Calculated properties

CaGa6Sc2 in Immm, #71 was studied in r2SCAN meta-GGA, where its Sc quadrupolar coupling magnitude equals 17.3 MHz and its highest zero-field quadrupole resonance frequency of the Sc nuclei equals 3.64 MHz.

Within r²SCAN+rVV10, ClHoS in Pmmn, #59 is found to have a Cl quadrupolar coupling magnitude of 7.13 MHz and a highest zero-field quadrupole resonance frequency of the Cl nuclei of 3.80 MHz.

Within r²SCAN+rVV10, C13SbN2H11Br2 in Cm, #8 is found to have a Sb quadrupolar coupling magnitude of 922 MHz, a highest zero-field quadrupole resonance frequency of the Sb nuclei of 277 MHz, a Vzz at the Br nucleus of 20.3 ×10²¹ V/m², a (Vxx − Vyy)/Vzz at the Br site of 0.19, a Br quadrupolar coupling magnitude of 151 MHz and a highest zero-field quadrupole resonance frequency of the Br nuclei of 76.1 MHz.

Within r²SCAN+rVV10, C12H24Cl2CuN4O18Sr2 in P-1, #2 is found to have a Cu quadrupolar coupling magnitude of 69.3 MHz, a highest zero-field quadrupole resonance frequency of the Cu nuclei of 34.9 MHz, a Vzz at the Cl nucleus of 2.28 ×10²¹ V/m², a (Vxx − Vyy)/Vzz at the Cl site of 0.56, a Cl quadrupolar coupling magnitude of 4.50 MHz and a highest zero-field quadrupole resonance frequency of the Cl nuclei of 2.37 MHz.